Computed values

Within HSE06, the (110) monoclinic Zn2HgS3 surface (space group P21) (11.4 Å film) is found to have a surface energy of 0.30 J m-2.
Within SevenNet-l3i5 (machine-learned potential), the (110) orthorhombic ordered Ba0.5Ca1.5Ge surface (space group Pmc21) (13.0 Å film) is found to have a surface energy of 0.37 J m-2.